According to Boltzmann equation in PET-MAD, on a structure that the potential relaxed and DFT didn't, La₂InTe (space group Cmcm) (temperature: 300) has a MLIP-BTE average phonon linewidth normalized by frequency at 300 K of 0.85 %, an off-diagonal fraction κ_OD/κ_L at 300 K (phonon Boltzmann transport, MLFF) of 2.21 %, a four-phonon scattering fraction for heat-carrying phonons at 300 K (BTE, MLIP) of 11.4 % and a phonon mean free path at 50% cumulative lattice thermal conductivity at 300 K (BTE, machine-learning potential) of 25.2 nm.
According to Boltzmann equation in PET-MAD, on a structure that the potential relaxed and DFT didn't, LiMgMoO4Cl (space group P21/m) (temperature: 300) has a MLIP-BTE average phonon linewidth normalized by frequency at 300 K of 10.80 %.